DFT results

1. C (Fd-3m), Pt on C's site, charge -1, 3 unpaired electrons: HSE06 (remark: its small supercell probably lowers the symmetry; from a small supercell, whose images affect the defect strongly) nearest-neighbor Pt–C distance (4 C atoms) 1.87 Å, longitudinal force constant ΦL(Pt–C) for the 4 C atoms nearest to Pt 28.9 eV/Å²